Q: What does PBEsol+SOC give for Au3In [P-6m2] (remark: doubtful)?
A: The mean Fermi velocity is 9.902 10⁵ m/s.

Q: What does WC+SOC give for Pt3Ag [Pm-3m] (in the Pt3Zn lattice)?
A: The mean Fermi velocity is 4.043 10⁵ m/s.

Q: What does PBE+SOC give for TiMoN2 [P-3m1] (5 GPa) (remark: doubtful)?
A: The mean Fermi velocity is 3.457 10⁵ m/s.

Task: estimate the r2SCAN+rVV10 result for SbBN2 [P-6m2] (in the AlBN2 lattice) (remark: doubtful).
Answer: mean Fermi velocity 3.260 10⁵ m/s

Task: estimate the PBE result for HfZrN2 [P-6m2] (uniaxial [0001] strain of +1.2%) (remark: doubtful).
Answer: mean Fermi velocity 5.586 10⁵ m/s

Q: What does PBEsol give for YAgOTe [R3m]?
A: The mean Fermi velocity is 2.496 10⁵ m/s.

Task: estimate the PBE+SOC result for CeO [Fm-3m] (-0.5% isotropic strain within the (111) plane).
Answer: mean Fermi velocity 1.604 10⁵ m/s

Q: What does PBEsol give for MnRhCoSn [F-43m] (15 GPa)?
A: The mean Fermi velocity is 6.110 10⁵ m/s and the largest spin moment on one atom is 3.368 μB.